With rVV10, we obtain for a neutral vacant tungsten site (site 1 of 2) in ordered W₀.₅Mo₀.₅Te₂ [#6] (simulation box of 24 atoms) an average nearest-neighbor outward relaxation at the defect site of 0.047 angstrom and a largest atomic shift in the host crystal of 0.770 angstrom.
Calculations on an indium dopant on a silicon site (next to 8 Mo and 2 Si) in tetragonal Mo₅Si₃ [#140] (16.7% In-doped) with LDA yield a D(E) averaged from about 0.4 eV below to about 0.4 eV above E_F of 0.602 states/eV per atom.
Calculations on an arsenic dopant on a selenium site in a sheet of Se₂V (12.5% As-doped) with PBE (remark: doubtful) yield a vacuum work function of 5.1 eV.
Calculations on AuGaGeSeTe₃ [#1] with MACE-MPA-0 (machine-learned potential) yield a bulk modulus B_0 of 25 GPa.
Calculations on the (010) facet of HfRu₄Si₄Sr [#12] (d_slab = 8.3 Å) with PBEsol yield a specific surface energy of 2.2 J/m^2.
Calculations on a neutral Ge vacancy in MgGa2GeN4 [I-4] (40-atom cell, from the pure elements) with r²SCAN+D3(BJ)-ATM yield a formation energy of 8.5 eV.
With SevenNet-l3i5+D3(BJ) (machine-learned potential), we obtain for LaScTaNbO8 [I-4] a ΔE_f of -3.1 eV atom⁻¹.
Calculations on a free-standing 2D crystal of ordered Ba₀.₂₅Ca₀.₇₅BiS₂F with PBE yield an average nearest-neighbor distance of 2.529 angstrom, a vertical distance between the top and bottom atoms of 11.32 angstrom, a lattice parameter a of 5.660 angstrom, an average distance between Ca and its 4 nearest neighbours of 2.376 angstrom and an average distance between Ba and its 4 nearest neighbours of 2.655 angstrom.